La₂Ni₃Pd₄ (space group Fmmm, orthorhombic) by DFT (LDA) (remark: doubtful: it includes the strain energy of another functional's geometry) => formation enthalpy -0.48 eV per atom
K₂Hg₂AsSb (space group P3m1, trigonal) by DFT-PBEsol => formation enthalpy -0.35 eV per atom
FeW₃ (space group Fm3̄m, cubic) by rVV10 (remark: doubtful: it includes the strain energy of another functional's geometry) => formation enthalpy 0.20 eV per atom
Bi₂Sb₄Se₃Te₆ (space group Cm, monoclinic), ultrathin sheet, 1 layer by PET-MAD-S 1.6+D3(BJ) (machine-learned potential) => formation enthalpy -0.20 eV per atom
MnNiS₄ (space group C2/m, monoclinic), ultrathin sheet, 1 layer by DFT (LDA) (remark: doubtful: it includes the strain energy of another functional's geometry) => formation enthalpy -0.41 eV per atom
ScAsTe (space group Pnma, orthorhombic) by MS2 (remark: doubtful: it includes the strain energy of another functional's geometry) => formation enthalpy -1.10 eV per atom
L10 CoNi (space group P4/mmm) by SevenNet-l3i5 (machine-learned potential) => formation enthalpy -0.02 eV per atom
SrNiCu₂ (space group R3̄m, rhombohedral) by TM (remark: doubtful: it includes the strain energy of another functional's geometry) => formation enthalpy 0.06 eV per atom
FrRbCu₂Te₂ (space group Cm, monoclinic) by DFT-r2SCAN => formation enthalpy -0.70 eV per atom
Sc8CdAg3 (space group C2/m) by MACE-MPA-0 (machine-learned potential) => formation enthalpy -0.16 eV per atom
VCo₄Al₅ (space group P4/mmm, tetragonal) by DFT (LDA) (remark: doubtful: it includes the strain energy of another functional's geometry) => formation enthalpy -0.53 eV per atom
Pd₂NiTe₆ (space group P3̄1m, trigonal) by DFT-PBEsol => formation enthalpy -0.33 eV per atom